Computed values

Q: What does r2SCAN meta-GGA give for CaBe3O4 (space group Ama2)?
A: The shear modulus is 65 GPa and the E is 168 GPa.

Task: estimate the r²SCAN+D4 result for C5H10N2S2 (space group C2/c).
Answer: mass per unit volume 1.59 g/cm³ and energy above the convex hull of competing phases 207 meV atom⁻¹

Q: What does r²SCAN+rVV10 give for Fe2O2F (space group C2/c)?
A: The energy difference ΔE = E(AFM) − E(FM) with both states in the same structure is -226.8 meV per magnetic atom, the shift in FM stabilisation energy relative to antiparallel order for each 1% of volume expansion is 6.59 meV per magnetic atom, the relative volume excess of the ferromagnetic state over the antiparallel spin state is 2.35 %, the ferromagnetic moment size normalised to that in the antiparallel configuration is 1.04, the percentage loss of antiferromagnetic stabilisation energy (vs FM) under 1% tensile volumetric strain is 2.9 % and the energy difference E_FM − E_AFM at the same geometry is 227 meV per magnetic atom.

Task: estimate the r²SCAN+rVV10 result for Zr3Rh2IrBi3 (space group Imm2).
Answer: mass per unit volume 10.98 g/cm³, energy above the convex hull of competing phases 0 meV atom⁻¹ and E_coh 5.80 eV atom⁻¹